compound	system	theory	remark	isotropic hyperfine interaction with the ²⁹Si nucleus [MHz]	²⁹Si anisotropic hyperfine parameter b (with A∥ = a + 2b) [MHz]
4H-SiC	Os_Si, 4H polytype, charge -1, spin 1/2, on the hexagonal site of Si, about Cs symmetry, nucleus: Si with 4 C at 1.85 to 1.90 Å, 3.09 Å from the atom with the most spin, mean of 2 alike	r²SCAN on HSE06 geometries	the isotropic part lacks core polarization	-21.7	-1.55